Computed values

| Formula | Case | Functional | Remark | Result |
|---|---|---|---|---|
| surface reaction MoBr$_4$(ads) + SiCl$_3$(ads) → MoBr$_3$(ads) + SiBrCl$_3$(ads) on Si-terminated tetragonal MoSi$_2$(112) | - | rev-vdW-DF2 | this method puts whole depositions too far uphill | energy of reaction with all species adsorbed separately -0.51 eV |
| reaction Ru(Cp)* + O* → Ru* + cyclo[CH(O)CHCHCHCH]* on Ru(10-15) | - | rev-vdW-DF2 | this method puts whole depositions too far uphill | energy of reaction with all species adsorbed separately 1.76 eV |
| CH$_2$CCH* + O* → CH$_2$CC* + OH* step on the (111) surface of Mo | - | RPBE//rev-vdW-DF2 | not checked against measurements | energy of reaction with all species adsorbed separately 0.02 eV |
| dimerized Si(100)-(2×1) surface saturated with one Cl atom per dimer atom | reaction Cl* + Si2H6 → H* + SiH2(SiH3)Cl, simulation cell cross-section 1.18 nm² | HSE06-D3(BJ)//r²SCAN+rVV10 | not checked against measurements | ΔE$_{rxn}$ (separated reactants → adsorbed products) -0.10 eV; reaction energy between isolated reactants and isolated products 0.04 eV; reaction energy for desorption of the gaseous product 0.14 eV |